Calculated properties

At the PBEsol level, U2Ni2In in P4/mbm shows a net moment of 0.4 μB per atom.

According to HSE06+D3, MgSn2O3 in Pmm2 has a lattice constant a of 3.795 Å, a lattice constant b of 11.38 Å, a lattice constant c of 4.836 Å, a density of 4.927 g/cm³, a mean distance to the nearest neighbour of 2.069 Å and a mean spacing of the layers of 4.836 Å.

In experiments on bulk LiZnAs (F-43m), the band gap is 1.5 eV (direct). According to rev-vdW-DF2, the (110) surface of half-Heusler LiZnAs in F-43m (12.5 Å film) has a computed band gap of 0.7 eV.

According to PET-OMat-S (machine-learned potential), S substituting for Te in Sc7Te in Cmcm (1 in 4) has a substitution energy of -0.8 eV.

According to HSE12s, the ordered ZrIn0.5Al0.5(100) surface in I-4m2 (slab thickness = 4.1 Å) (remark: doubtful: it includes the strain energy of another functional's geometry) has a surface energy of 1.7 J/m².

At the HISS level, a Ta_Ti center in TiNb2Mo5 in I4/mmm (sublattice concentration 1/4) shows a density of states within about 0.4 eV of the Fermi level of 0.599 states/eV per atom.

At the MACE-MPA-0+D3(BJ) (machine-learned potential) level, indium monosulfide in C2/m shows a shear modulus (Hill average) of 23.52 GPa, a Young's modulus (Hill average) of 58.55 GPa and a Poisson's ratio (Hill average) of 0.245.

At the rVV10 level, a two-dimensional (2D) nanosheet of boron monoselenide in Fmm2 (3-layer-thick film) shows a cleavage energy of 0.4 J/m².

According to HSE06, a N_O center in PbFCl-type europium(III) oxychloride (sublattice concentration 1/8) has a substitution energy of 5.7 eV.

When undoped MgGeP2 (sphalerite, F-43m) is measured, the band gap is 2.0 eV. At the HSE12 level, a Rh_Ge center in magnesium germanium phosphide in I-42d (sublattice concentration 1/8) (remark: doubtful) shows a computed widest gap near the Fermi level of 0.678 eV.

At the LDA level, a Cl_I center (site 3 of 3) in ordered TiBr0.5I2.5 in Amm2 (sublattice concentration 1/20) shows a net spin moment of the cell of 4 μB and a largest spin moment on one atom of 0.550 μB.

According to MACE-MPA-0 (machine-learned potential), ordered Hf0.5Ti0.5Au in C2/m has a shear modulus (Hill average) of 26.51 GPa, a Young's modulus (Hill average) of 74.28 GPa, a highest zone-centre vibration of the computed cell of 171.3 cm⁻¹, an energy of mixing from TiAu and HfAu in the Pmma structure of 8.313 meV/atom, a Poisson's ratio (Hill average) of 0.401 and a longitudinal speed of sound in a polycrystal of 3.384 km/s.

According to r2SCAN, a Sr_La center (12-fold site) in MgLaSn2 in I-42m (sublattice concentration 1/8) has a substitution energy of 0.8 eV.

At the LDA level, a V_O[0] center (next to 2 Al) in Ca2AlO4 in I4/mmm (relative to the pure elements, supercell of 35 atoms) (remark: doubtful: it includes the strain energy of another functional's geometry) shows a defect formation energy of 0.2 eV.

According to PBEsol, Au substituting for Cu in Heusler HfCu2Al in Fm-3m (1 in 16) has a density of states within about 0.4 eV of the Fermi level of 0.295 states/eV per atom.

At the HISS level, the (11-20) surface of La2PdAgGe2 in P-6m2 (8.8 Å film) shows a computed band gap of 0.0 eV.

According to PBEsol+D3(BJ), the MgHg2Te3(010) surface in Imm2 (slab thickness = 20.6 Å) has an electron affinity of 4.6 eV.

At the AM05 level, Ba3Pd4Zn4 in I-42m shows a density of states within about 0.4 eV of the Fermi level of 0.543 states/eV per atom.

According to r2SCAN, a two-dimensional (2D) nanosheet of ordered In0.25Ga0.75Te0.5Se0.5 in Cm (1L nanosheet) (remark: doubtful) has an electron affinity of 4.3 eV.

At the PBEsol level, a Hf_Zr center in Zr2PdAl3 in R-3m (sublattice concentration 1/8) shows a substitution energy of 0.2 eV.

According to PBEsol, an As_Sb center in PtSbSe in P3m1 (sublattice concentration 1/9) has a substitution energy of 0.2 eV.

At the HSE06 level, La2GdAl3F18 in Immm (remark: doubtful: it includes the strain energy of another functional's geometry) shows an energy of mixing from LaAlF6 and GdAlF6 in the Fm-3m structure of 2.337 meV/atom.

At the PBEsol level, TaNb7P8 in Cmm2 shows a density of states within about 0.4 eV of the Fermi level of 0.253 states/eV per atom.

According to MACE-MPA-0 (machine-learned potential), Sr3PbO5 in P-43m has a bulk modulus of 73 GPa.

At the HSE06 level, a sheet of CrOCl in Pmmn (1 layer) shows a net moment of 1.0 μB per atom.

According to r2SCAN, the scheelite-type yttrium orthovanadate(101) surface in I41/a (slab thickness = 4.6 Å) has an electron affinity of 3.4 eV.

According to PBEsol, a neutral Al vacancy in In2AlN3 in P63mc (48-atom cell, from the pure elements) has a defect formation energy of 8.2 eV.

At the PET-OMat-S (machine-learned potential) level, Ni6V6O19Cl2 in P1 (close dopant pair) (remark: doubtful: the cells may differ in a second way, such as a distortion that only some of them made, so their differences needn't come from the stated change) shows an interaction energy of the pair (negative for attraction) of -0.307 eV.

At the HSE06 level, the Ta3W2Mo3(100) surface in Immm (slab thickness = 8.0 Å) shows a density of states within about 0.2 eV of the Fermi level of 0.641 states/eV per atom.

At the HSE06 level, a thin (010)-oriented layer of Y2GeAs (approximately 11 Å thick, indexed in the unit cell of the ordered structure) shows a computed band gap of 0.0 eV.

At the HISS level, the (010) surface of In3Ga2P2As3 in Cm (4.1 Å film) shows an ionization potential of 5.9 eV.

At the PBEsol+DMFT level, an Al_Fe center in triiron tetraselenide in R-3 (sublattice concentration 1/12) shows a largest lasting moment of a d shell in the paramagnet of 1.185 μB and a largest instantaneous moment of a d shell of 2.039 μB.